First-principles data

[DFT-r2SCAN] Na3B7O12 (P-1): mean Bader atomic volume of sodium = 8.9 Å3, mean Bader atomic volume of boron = 1.4 Å3, mean Bader atomic volume of oxygen = 15.8 Å3
[DFT-r2SCAN] CsK₂O₈P₂Yb (P-3m1): mean Bader atomic volume of cesium = 32.4 Å3, mean Bader atomic volume of potassium = 18.8 Å3, mean Bader atomic volume of ytterbium = 12.1 Å3, mean Bader atomic volume of phosphorus = 2.8 Å3, mean Bader atomic volume of oxygen = 16.3 Å3
[r²SCAN+U] MnTi3V2(PO4)6 (R3): mean Bader atomic volume of manganese = 9.5 Å3, mean Bader atomic volume of titanium = 6.9 Å3, mean Bader atomic volume of vanadium = 11.7 Å3, mean Bader atomic volume of phosphorus = 2.8 Å3, mean Bader atomic volume of oxygen = 15.3 Å3
[DFT-r2SCAN] AgF₆IrNa (P-31c): mean Bader atomic volume of sodium = 8.3 Å3, mean Bader atomic volume of silver = 20.2 Å3, mean Bader atomic volume of iridium = 12.5 Å3, mean Bader atomic volume of fluorine = 15.0 Å3
[r²SCAN+rVV10] BaPd₂Se₄Sn (I-42m): mean Bader atomic volume of barium = 25.7 Å3, mean Bader atomic volume of palladium = 23.2 Å3, mean Bader atomic volume of tin = 20.7 Å3, mean Bader atomic volume of selenium = 27.8 Å3
[DFT-r2SCAN] RhPdAl2 (P4/mmm): mean Bader atomic volume of rhodium = 22.4 Å3, mean Bader atomic volume of palladium = 21.0 Å3, mean Bader atomic volume of aluminum = 5.8 Å3
[DFT-r2SCAN] Ag₂Ga₃Sc₂ (Cmcm): mean Bader atomic volume of scandium = 12.7 Å3, mean Bader atomic volume of silver = 21.5 Å3, mean Bader atomic volume of gallium = 20.7 Å3
[DFT-r2SCAN] double perovskite Ca₂O₆SbSc: mean Bader atomic volume of calcium = 11.6 Å3, mean Bader atomic volume of scandium = 8.2 Å3, mean Bader atomic volume of antimony = 8.7 Å3, mean Bader atomic volume of oxygen = 13.6 Å3
[DFT-r2SCAN] AlC₂PV₄ (P-6m2): mean Bader atomic volume of vanadium = 9.3 Å3, mean Bader atomic volume of aluminum = 17.3 Å3, mean Bader atomic volume of carbon = 10.8 Å3, mean Bader atomic volume of phosphorus = 15.8 Å3
[DFT-r2SCAN] Pd₂SiTb (Pnma): mean Bader atomic volume of terbium = 16.2 Å3, mean Bader atomic volume of palladium = 19.7 Å3, mean Bader atomic volume of silicon = 14.6 Å3
[r²SCAN+rVV10] Sr2MgAg3Bi4 (P-4m2): mean Bader atomic volume of strontium = 22.4 Å3, mean Bader atomic volume of magnesium = 8.2 Å3, mean Bader atomic volume of silver = 25.3 Å3, mean Bader atomic volume of bismuth = 38.8 Å3
[r²SCAN+rVV10] GaK₂LiSb₂ (Ibam): mean Bader atomic volume of potassium = 23.7 Å3, mean Bader atomic volume of lithium = 4.2 Å3, mean Bader atomic volume of gallium = 19.6 Å3, mean Bader atomic volume of antimony = 53.1 Å3
[DFT-r2SCAN] Ag₃Ga₆Mg (Cmc2₁): mean Bader atomic volume of magnesium = 6.6 Å3, mean Bader atomic volume of silver = 20.1 Å3, mean Bader atomic volume of gallium = 19.1 Å3
[r²SCAN+rVV10] Cl₄F₂K₂Pb (C2/m): mean Bader atomic volume of potassium = 21.2 Å3, mean Bader atomic volume of lead = 14.9 Å3, mean Bader atomic volume of chlorine = 31.2 Å3, mean Bader atomic volume of fluorine = 17.9 Å3
[r²SCAN+rVV10] Ga3AsTe2Se (Cm): mean Bader atomic volume of gallium = 16.9 Å3, mean Bader atomic volume of arsenic = 29.0 Å3, mean Bader atomic volume of tellurium = 37.8 Å3, mean Bader atomic volume of selenium = 34.5 Å3
[DFT-r2SCAN] C₂CeCo (Cc): mean Bader atomic volume of cerium = 18.0 Å3, mean Bader atomic volume of cobalt = 12.4 Å3, mean Bader atomic volume of carbon = 10.4 Å3
[DFT-r2SCAN] Bi₂LaPd₉ (P4/mmm): mean Bader atomic volume of lanthanum = 17.9 Å3, mean Bader atomic volume of palladium = 17.3 Å3, mean Bader atomic volume of bismuth = 19.0 Å3
[DFT-r2SCAN] Fe₄ScSi₂ (Pnnm): mean Bader atomic volume of scandium = 10.7 Å3, mean Bader atomic volume of iron = 12.5 Å3, mean Bader atomic volume of silicon = 15.9 Å3
[r²SCAN+rVV10] Ag(PF6)2 (P-1): mean Bader atomic volume of silver = 15.0 Å3, mean Bader atomic volume of phosphorus = 2.2 Å3, mean Bader atomic volume of fluorine = 13.1 Å3
[DFT-r2SCAN] AgI₂O₆ (P2₁): mean Bader atomic volume of silver = 16.3 Å3, mean Bader atomic volume of iodine = 16.9 Å3, mean Bader atomic volume of oxygen = 15.4 Å3
[r²SCAN+rVV10] ordered Pa₃PTe₁.₅S₀.₅ (C2/m): mean Bader atomic volume of protactinium = 22.2 Å3, mean Bader atomic volume of phosphorus = 22.8 Å3, mean Bader atomic volume of tellurium = 32.5 Å3, mean Bader atomic volume of sulfur = 21.2 Å3
[DFT-r2SCAN] MnRh₉Sc₂ (P4/mmm): mean Bader atomic volume of scandium = 9.2 Å3, mean Bader atomic volume of manganese = 9.8 Å3, mean Bader atomic volume of rhodium = 16.1 Å3
[r²SCAN+U] HgFeF6 (P-1): mean Bader atomic volume of mercury = 18.8 Å3, mean Bader atomic volume of iron = 6.4 Å3, mean Bader atomic volume of fluorine = 14.5 Å3
[r²SCAN+rVV10] C₁₄H₁₄BrFO (P1): mean Bader atomic volume of carbon = 9.5 Å3, mean Bader atomic volume of hydrogen = 6.4 Å3, mean Bader atomic volume of oxygen = 18.4 Å3, mean Bader atomic volume of bromine = 35.3 Å3, mean Bader atomic volume of fluorine = 14.9 Å3
[DFT-r2SCAN] NbOSc₃ (Pm-3m): mean Bader atomic volume of scandium = 12.7 Å3, mean Bader atomic volume of niobium = 37.0 Å3, mean Bader atomic volume of oxygen = 11.8 Å3
[DFT-r2SCAN] HoNiSn₂ (Pnma): mean Bader atomic volume of holmium = 17.3 Å3, mean Bader atomic volume of nickel = 16.5 Å3, mean Bader atomic volume of tin = 25.8 Å3
[r²SCAN+rVV10] BaCuSb₂ (P4/nmm): mean Bader atomic volume of barium = 27.6 Å3, mean Bader atomic volume of copper = 15.7 Å3, mean Bader atomic volume of antimony = 35.4 Å3
[DFT-r2SCAN] AgCuTiSe3 (P21/m): mean Bader atomic volume of silver = 20.7 Å3, mean Bader atomic volume of copper = 13.3 Å3, mean Bader atomic volume of titanium = 9.8 Å3, mean Bader atomic volume of selenium = 27.6 Å3
[r²SCAN+U] Sr2CoO4 (P1): mean Bader atomic volume of strontium = 16.0 Å3, mean Bader atomic volume of cobalt = 6.9 Å3, mean Bader atomic volume of oxygen = 13.2 Å3
[r²SCAN+U] Ba₃NbO₉Ti₂ (P-3m1): mean Bader atomic volume of barium = 20.6 Å3, mean Bader atomic volume of titanium = 7.3 Å3, mean Bader atomic volume of niobium = 9.1 Å3, mean Bader atomic volume of oxygen = 12.4 Å3
[r²SCAN+U] Br₆CaNaU (P-31c): mean Bader atomic volume of sodium = 10.6 Å3, mean Bader atomic volume of calcium = 13.8 Å3, mean Bader atomic volume of uranium = 22.8 Å3, mean Bader atomic volume of bromine = 43.0 Å3
[DFT-r2SCAN] BaNiSn3 (Pmn21): mean Bader atomic volume of barium = 27.6 Å3, mean Bader atomic volume of nickel = 17.5 Å3, mean Bader atomic volume of tin = 30.4 Å3